Within PBEsol, NbTa3 in P2/m (on the lattice of NbMo3) is found to have a density of states N(E) averaged over approximately E_F ± 0.2 eV of 1.196 states/eV per atom, a ⟨v_F⟩ of 4.947 10⁵ m/s, a polarization-averaged intraband plasma energy of 9.013 eV and a bulk resistivity × MFP, directional mean of 4.207 10⁻¹⁶ Ω m².
Within PBEsol, La2Ni2GaAs in No. 44 is found to have a density of states N(E) averaged over approximately E_F ± 0.2 eV of 0.634 states/eV per atom.
Within PBE, perovskite-type LaRh3B (+0.75% uniaxial strain along [001]) is found to have a density of states N(E) averaged over approximately E_F ± 0.2 eV of 0.720 states/eV per atom.
Within PBEsol, Cd3PSb in No. 67 (remark: doubtful) is found to have a density of states N(E) averaged over approximately E_F ± 0.2 eV of 0.275 states/eV per atom.
Within r2SCAN, Ta2WPtSi4 in No. 6 (+1.5% uniaxial strain along [010]) is found to have a density of states N(E) averaged over approximately E_F ± 0.2 eV of 0.544 states/eV per atom.
Within r2SCAN, Fe3Co4 in No. 166 is found to have a density of states N(E) averaged over approximately E_F ± 0.2 eV of 1.454 states/eV per atom.
Within WC, TaNbP2 in P3m1 (remark: doubtful) is found to have a density of states N(E) averaged over approximately E_F ± 0.2 eV of 0.418 states/eV per atom.
Within LAK, SrTaP2Br in No. 46 (on the lattice of SrTaP2Cl) is found to have a density of states N(E) averaged over approximately E_F ± 0.2 eV of 0.177 states/eV per atom.
PbMn2GeO6 in No. 99 was studied in PBEsol (remark: doubtful), where its density of states N(E) averaged over approximately E_F ± 0.2 eV equals 0.160 states/eV per atom and its spin polarization ratio near the Fermi energy equals 83.97 %.
Within PBE, MnFePdNi5 in No. 38 (-3.6% uniaxial strain along [010]) is found to have a density of states N(E) averaged over approximately E_F ± 0.2 eV of 0.718 states/eV per atom, a spin polarization ratio near the Fermi energy of -45.19 %, a largest on-site spin moment of 3.434 μ_B, a strain energy of 6.916 meV/atom and a uniaxial stress (tension positive) of -4.903 GPa.
FeCo2Ni in No. 123 (+1% biaxial strain in the (100) plane, other dimensions held) was studied in PBE, where its density of states N(E) averaged over approximately E_F ± 0.2 eV equals 0.886 states/eV per atom, its ⟨v_F⟩ equals 3.153 10⁵ m/s, its spin polarization ratio near the Fermi energy equals -62.20 % and its largest on-site spin moment equals 2.669 μ_B.
Sc2Bi2As3Br3 in No. 12 was studied in LDA, where its density of states N(E) averaged over approximately E_F ± 0.2 eV equals 0.156 states/eV per atom.